## ZnBaO2 (No. 152), (10-10) facet, outermost layer ZnO, subsurface ZnO, from the bulk band edges
r²SCAN results
conduction band minimum below the vacuum level: 2.53 eV

## Mg2SeS (No. 166), S(i) center, in the growth that favours it most
r2SCAN with HSE06 band edges results
remark: further charges may be stable
E_form (EF at midgap): 2.17 eV

## Al2CuAgS4 (No. 121), Mg(Cu) center, in the growth that favours it most
r2SCAN with HSE06 band edges results
remark: further charges may be stable
E_form (EF at midgap): 0.69 eV

## Th2S5 (No. 60), V(Th) center, in the growth that favours it most
r2SCAN with HSE06 band edges results
remark: further charges may be stable
formation energy in the +4 charge state with the Fermi level at the valence band maximum: 2.34 eV
formation energy in the +3 charge state with the Fermi level at the valence band maximum: 2.25 eV
formation energy in the +2 charge state with the Fermi level at the valence band maximum: 1.98 eV
formation energy in the +1 charge state with the Fermi level at the valence band maximum: 2.69 eV
formation energy in the 0 charge state with the Fermi level at the valence band maximum: 2.45 eV
formation energy in the -1 charge state with the Fermi level at the valence band maximum: 3.32 eV